Simulation summary

hydroxylated monoclinic-phase ZrO$_{2}$(001) at 7.5 bridging OH per nm², reaction O-H* + InMe3 → O-InMe2* + CH4 (first ligand exchange), 1.07 nm² cell
functional: HSE06-D3(BJ)//r²SCAN+rVV10
remark: r2SCAN+rVV10 missed its lab check on barriers
activation energy from the adsorbed state: 0.60 eV
transition-state energy relative to the separated reactants: -0.67 eV
ΔE‡_rev (adsorbed products → TS): 1.71 eV
overall barrier for reaction and desorption, taken as the largest uphill energy difference from any earlier to any later state: 0.60 eV